DFT results

B₂CaRu₃ (P6/mmm)
functional: r²SCAN
plasma frequency: 4.60 eV
r.m.s. Fermi speed: 4.14 ×10⁵ m/s
ρ_0λ product: 11.1 ×10⁻¹⁶ Ω m²
lowest plasma frequency ω_p: 3.71 eV
max. plasma freq.: 5.98 eV
figure of merit ρλ along the optimal transport axis: 6.84 ×10⁻¹⁶ Ω m²

Pt₄Rh (I4/m)
functional: r²SCAN
plasma frequency: 7.08 eV
r.m.s. Fermi speed: 4.82 ×10⁵ m/s
ρ_0λ product: 5.47 ×10⁻¹⁶ Ω m²
lowest plasma frequency ω_p: 7.06 eV
max. plasma freq.: 7.09 eV
figure of merit ρλ along the optimal transport axis: 5.46 ×10⁻¹⁶ Ω m²

Au₃PdSb₄Sr₂ (P4̄m2)
functional: r2SCAN+rVV10
plasma frequency: 3.75 eV
r.m.s. Fermi speed: 6.50 ×10⁵ m/s
ρ_0λ product: 25.3 ×10⁻¹⁶ Ω m²
lowest plasma frequency ω_p: 3.19 eV
max. plasma freq.: 4.00 eV
figure of merit ρλ along the optimal transport axis: 22.7 ×10⁻¹⁶ Ω m²

Bi₂CdSn (Fm3̄m)
functional: r2SCAN+rVV10
plasma frequency: 7.74 eV
r.m.s. Fermi speed: 11.5 ×10⁵ m/s
ρ_0λ product: 9.84 ×10⁻¹⁶ Ω m²

CuGeY₂ (P2₁/m)
functional: r²SCAN
plasma frequency: 2.23 eV
r.m.s. Fermi speed: 2.94 ×10⁵ m/s
ρ_0λ product: 32.2 ×10⁻¹⁶ Ω m²
lowest plasma frequency ω_p: 1.96 eV
max. plasma freq.: 2.44 eV
figure of merit ρλ along the optimal transport axis: 28.3 ×10⁻¹⁶ Ω m²

Br₇ClV₃ (P3m1)
functional: r2SCAN+U+rVV10
plasma frequency: 0.89 eV
r.m.s. Fermi speed: 1.08 ×10⁵ m/s
ρ_0λ product: 75.5 ×10⁻¹⁶ Ω m²
lowest plasma frequency ω_p: 0.07 eV
max. plasma freq.: 1.08 eV
figure of merit ρλ along the optimal transport axis: 50.7 ×10⁻¹⁶ Ω m²

Ga₂MnPt₂ (Pmmn)
functional: r²SCAN
plasma frequency: 5.24 eV
r.m.s. Fermi speed: 7.10 ×10⁵ m/s
ρ_0λ product: 13.9 ×10⁻¹⁶ Ω m²
lowest plasma frequency ω_p: 4.75 eV
max. plasma freq.: 5.54 eV
figure of merit ρλ along the optimal transport axis: 12.2 ×10⁻¹⁶ Ω m²

CuRhZr₂ (P2₁/m)
functional: r²SCAN
plasma frequency: 2.98 eV
r.m.s. Fermi speed: 3.30 ×10⁵ m/s
ρ_0λ product: 19.9 ×10⁻¹⁶ Ω m²
lowest plasma frequency ω_p: 2.81 eV
max. plasma freq.: 3.16 eV
figure of merit ρλ along the optimal transport axis: 17.6 ×10⁻¹⁶ Ω m²

Ca₃N₃W (P6₃/m)
functional: r²SCAN
plasma frequency: 1.23 eV
r.m.s. Fermi speed: 1.88 ×10⁵ m/s
ρ_0λ product: 69.9 ×10⁻¹⁶ Ω m²
lowest plasma frequency ω_p: 0.91 eV
max. plasma freq.: 1.70 eV
figure of merit ρλ along the optimal transport axis: 42.4 ×10⁻¹⁶ Ω m²

Ca6Pd3Au (P21/m)
functional: r²SCAN
plasma frequency: 2.15 eV
r.m.s. Fermi speed: 2.98 ×10⁵ m/s
ρ_0λ product: 35.1 ×10⁻¹⁶ Ω m²
lowest plasma frequency ω_p: 1.96 eV
max. plasma freq.: 2.26 eV
figure of merit ρλ along the optimal transport axis: 32.1 ×10⁻¹⁶ Ω m²

Rb4PdO4 (C2/m)
functional: r²SCAN
plasma frequency: 0.22 eV
r.m.s. Fermi speed: 0.49 ×10⁵ m/s
ρ_0λ product: 523 ×10⁻¹⁶ Ω m²
lowest plasma frequency ω_p: 0.11 eV
max. plasma freq.: 0.27 eV
figure of merit ρλ along the optimal transport axis: 358 ×10⁻¹⁶ Ω m²

BiUTe (P4/nmm)
functional: r2SCAN+rVV10
plasma frequency: 3.98 eV
r.m.s. Fermi speed: 5.60 ×10⁵ m/s
ρ_0λ product: 30.2 ×10⁻¹⁶ Ω m²
lowest plasma frequency ω_p: 0.65 eV
max. plasma freq.: 4.85 eV
figure of merit ρλ along the optimal transport axis: 21.4 ×10⁻¹⁶ Ω m²

Y6RhAu5 (Immm)
functional: r²SCAN
plasma frequency: 4.66 eV
r.m.s. Fermi speed: 5.47 ×10⁵ m/s
ρ_0λ product: 13.4 ×10⁻¹⁶ Ω m²
lowest plasma frequency ω_p: 4.12 eV
max. plasma freq.: 5.16 eV
figure of merit ρλ along the optimal transport axis: 11.3 ×10⁻¹⁶ Ω m²

CuPd₂Ti (Pmmn)
functional: r²SCAN
plasma frequency: 4.43 eV
r.m.s. Fermi speed: 4.70 ×10⁵ m/s
ρ_0λ product: 12.5 ×10⁻¹⁶ Ω m²
lowest plasma frequency ω_p: 3.45 eV
max. plasma freq.: 4.92 eV
figure of merit ρλ along the optimal transport axis: 10.3 ×10⁻¹⁶ Ω m²

FeNiCu2 (R3m)
functional: r²SCAN
plasma frequency: 5.53 eV
r.m.s. Fermi speed: 4.77 ×10⁵ m/s
ρ_0λ product: 8.60 ×10⁻¹⁶ Ω m²
lowest plasma frequency ω_p: 3.42 eV
max. plasma freq.: 6.32 eV
figure of merit ρλ along the optimal transport axis: 6.86 ×10⁻¹⁶ Ω m²

Ba2Au4BiSb3 (P-4m2)
functional: r2SCAN+rVV10
plasma frequency: 4.19 eV
r.m.s. Fermi speed: 6.80 ×10⁵ m/s
ρ_0λ product: 20.6 ×10⁻¹⁶ Ω m²
lowest plasma frequency ω_p: 2.55 eV
max. plasma freq.: 4.81 eV
figure of merit ρλ along the optimal transport axis: 16.0 ×10⁻¹⁶ Ω m²

TmIrGe (Pnma)
functional: r²SCAN
plasma frequency: 2.58 eV
r.m.s. Fermi speed: 3.98 ×10⁵ m/s
ρ_0λ product: 31.7 ×10⁻¹⁶ Ω m²
lowest plasma frequency ω_p: 2.04 eV
max. plasma freq.: 2.83 eV
figure of merit ρλ along the optimal transport axis: 24.7 ×10⁻¹⁶ Ω m²

Ca₄Ga₃Sn (Pmm2)
functional: r²SCAN
plasma frequency: 2.94 eV
r.m.s. Fermi speed: 4.22 ×10⁵ m/s
ρ_0λ product: 25.9 ×10⁻¹⁶ Ω m²
lowest plasma frequency ω_p: 1.62 eV
max. plasma freq.: 3.73 eV
figure of merit ρλ along the optimal transport axis: 18.2 ×10⁻¹⁶ Ω m²

AuPd₅Te (P4/mmm)
functional: r²SCAN
plasma frequency: 4.96 eV
r.m.s. Fermi speed: 6.09 ×10⁵ m/s
ρ_0λ product: 13.0 ×10⁻¹⁶ Ω m²
lowest plasma frequency ω_p: 4.57 eV
max. plasma freq.: 5.67 eV
figure of merit ρλ along the optimal transport axis: 9.89 ×10⁻¹⁶ Ω m²

Mg5Au2Zn (Pbam)
functional: r²SCAN
plasma frequency: 6.18 eV
r.m.s. Fermi speed: 9.48 ×10⁵ m/s
ρ_0λ product: 12.9 ×10⁻¹⁶ Ω m²
lowest plasma frequency ω_p: 5.93 eV
max. plasma freq.: 6.58 eV
figure of merit ρλ along the optimal transport axis: 11.6 ×10⁻¹⁶ Ω m²

Mn₄TaW (F4̄3m)
functional: r²SCAN
plasma frequency: 1.88 eV
r.m.s. Fermi speed: 1.41 ×10⁵ m/s
ρ_0λ product: 22.0 ×10⁻¹⁶ Ω m²

La₃Pt₅Zn₆ (Pmmn)
functional: r²SCAN
plasma frequency: 3.40 eV
r.m.s. Fermi speed: 4.01 ×10⁵ m/s
ρ_0λ product: 18.7 ×10⁻¹⁶ Ω m²
lowest plasma frequency ω_p: 2.08 eV
max. plasma freq.: 4.56 eV
figure of merit ρλ along the optimal transport axis: 10.7 ×10⁻¹⁶ Ω m²

NiPd₆Ta (I4/mmm)
functional: r²SCAN
plasma frequency: 3.92 eV
r.m.s. Fermi speed: 5.04 ×10⁵ m/s
ρ_0λ product: 17.4 ×10⁻¹⁶ Ω m²
lowest plasma frequency ω_p: 3.67 eV
max. plasma freq.: 4.03 eV
figure of merit ρλ along the optimal transport axis: 16.7 ×10⁻¹⁶ Ω m²

Ca₂MgNi₄Sb₃ (P4̄m2)
functional: r²SCAN
plasma frequency: 3.96 eV
r.m.s. Fermi speed: 4.70 ×10⁵ m/s
ρ_0λ product: 15.5 ×10⁻¹⁶ Ω m²
lowest plasma frequency ω_p: 3.64 eV
max. plasma freq.: 4.10 eV
figure of merit ρλ along the optimal transport axis: 14.0 ×10⁻¹⁶ Ω m²